HSE06 (partly with r2SCAN force constants) + T-matrix and Boltzmann transport run on 4H-silicon carbide, Fe-on-Si substitution, 4H structure, h site of the Si sublattice, 1e20 uncharged defects per cm³, mean over all directions (remark: the same calculation in r2SCAN missed its lab check; from a small supercell, whose images affect the defect strongly) finished: lattice thermal conductivity (T = 300 K, boundary mean free path Λ_b = 20 nm) = 26.7 W/m·K, lattice thermal conductivity (T = 300 K, boundary mean free path Λ_b = 100 nm) = 60.8 W/m·K, lattice thermal conductivity (T = 300 K, boundary mean free path Λ_b = 1000 nm) = 126 W/m·K
optB86b-vdW on r2SCAN geometries run on Mo2C (dimolybdenum carbide) (Pbcn, No. 60), Cu-on-C substitution (remark: not checked against measurements) finished: dissolution energy of Cu with bulk Cu and diamond as reference states = 4.57 eV
DFT (PBEsol) run on ferroelectric Pca21-phase HfO2 with uncompensated V_O (3.12% of O sites), (111) film under 0% biaxial epitaxial strain, Hf32O62 cell (remark: not checked against measurements) finished: lattice parameter a = 5.226 angstrom, b-axis lattice constant = 5.015 angstrom, lattice parameter c = 5.022 angstrom
ωB97M-V//ωB97X-D3(BJ) run on gas-phase dissociative electron attachment e⁻ + GeCl2(NMe3) → GeCl(NMe3)⁻ (as loosely held pieces) + Cl (remark: not checked against measurements) finished: thermodynamic threshold energy at 0 K = 3.78 eV
r2SCAN meta-GGA run on dangling bond on an N atom bonded to two Si, near the Si3N4–Si(001) interface, 0.0 Å into the Si from interface 2, total charge +1, reaction: among the atoms of N-H + H in a bond of the channel, a step that breaks Si-H and Si-H and forms Si-Si and N-H (remark: one path at one site in one model; a more direct path may be much lower; the same calculation in HSE06 missed its lab check) finished: back-reaction barrier, E_b,rev = 2.14 eV
CCSD(T)//ωB97X-D3(BJ) run on gas-phase dissociative ionization e⁻ + Me2S2 → SMe⁺ + SMe + 2 e⁻, parent molecule: dimethyl disulfide (remark: not checked against measurements) finished: thermodynamic threshold energy at 0 K = 11.91 eV
r2SCAN+rVV10 run on α-cristobalite SiO2(101) surface with 4.9 F atoms per nm², Zr atom (bonded to 4 Cl, and to F of the surface) of intact adsorbed ZrCl4, coverage 0.61 × 10¹⁴ cm⁻² finished: d_min(Zr–Cl) = 2.32 angstrom, length of the longest zirconium–chlorine bond = 2.36 angstrom, adsorbate–substrate bond distance d(Zr–F) = 2.58 angstrom, height h above the top non-H atom of the adsorbate-free slab = 2.2 angstrom
harmonic transition-state theory on RPBE//rev-vdW-DF2 run on loss of one H atom from adsorbed AlHBr2 to the surface, forming AlBr2* and H*, on Al-terminated Al3Ta(110) finished: log10(k_f/s⁻¹) at 200 °C = 6.8, log10(k_f/s⁻¹) at 300 °C = 8.0, log10(k_f/s⁻¹) at 400 °C = 8.9, base-10 logarithm of the reactive sticking coefficient at 300 °C = 0.0